DFT results

Formula	Space group	System	Method	Remark	BSE-calculated cross-section σ at the first peak of the sulfur K-edge NEXAFS spectrum [Mb]
pavonite (AgBi3S5)	-	-	the Bethe-Salpeter equation for an X-ray absorption spectrum (on r2SCAN's bands)	at one of S's 5 sites	0.31
Ba2HfS4	I4/mmm	element: S, site: S2	the Bethe-Salpeter equation for an X-ray absorption spectrum (on r2SCAN's bands)	at one of S's 2 sites	0.21
AuKO8S2	C2/c	-	the Bethe-Salpeter equation for an X-ray absorption spectrum (on r2SCAN's bands)	-	0.79
CuInSeS	I212121	-	the Bethe-Salpeter equation for an X-ray absorption spectrum (on r2SCAN's bands)	-	0.26
chalcopyrite copper gallium sulfide	I-42d	-	the Bethe-Salpeter equation for an X-ray absorption spectrum (on r2SCAN's bands)	-	0.27
Cs2S3 (dicesium trisulfide)	Cmc21	-	the Bethe-Salpeter equation for an X-ray absorption spectrum (on r2SCAN's bands)	at one of S's 2 sites	0.32
MgSc4S7	Cm	-	the Bethe-Salpeter equation for an X-ray absorption spectrum (on r2SCAN's bands)	at one of S's 7 sites	0.17
HfP2S6	Fdd2	-	the Bethe-Salpeter equation for an X-ray absorption spectrum (on r2SCAN's bands)	-	0.35
ordered GeSe0.75S0.25	Pmn21	-	the Bethe-Salpeter equation for an X-ray absorption spectrum (on r2SCAN's bands)	-	0.39
P2S6Tl2	Immm	element: S, site: S1	the Bethe-Salpeter equation for an X-ray absorption spectrum (on r2SCAN's bands)	-	0.28